Calculated properties

NaLiPbGeS4 [I-4] | PET-OMat-S (machine-learned potential) | volume 22.6 Å³/atom
LiInS2 [P3m1] | LDA | enthalpy of formation -1.00 eV per atom
SnTi2 [P63/mmc], biaxially strained by +3% in the (0001) plane | HSE06 | elastic strain energy 30.51 meV per atom | average in-plane stress (σxx + σyy)/2 (tensile > 0) 8.550 GPa
Ru2TiP2 [I4/mmm], cell parameters taken from ScRu2P2 | r2SCAN | calculated band-gap energy 0.00 eV
Cu2ZnHfS4 [I-42m], +1.6% biaxial strain in the (001) plane, other dimensions held | PBEsol (remark: without LO-TO splitting) | maximum zone-center phonon frequency (no LO-TO splitting) 358 1/cm
FeNbO4 (iron orthoniobate) [Pnc2] | PBEsol (remark: not the ground state) | maximum site-projected spin moment 3.847 μB
MgZn3Se2Te2 [P3m1], -3.6% biaxial strain in the (0001) plane | HSE06 (remark: without LO-TO splitting) | maximum zone-center phonon frequency (no LO-TO splitting) 323 1/cm
Ni3Ti2ZrSi3 [P3m1] | PET-OMat-S (machine-learned potential) | enthalpy of formation -0.76 eV per atom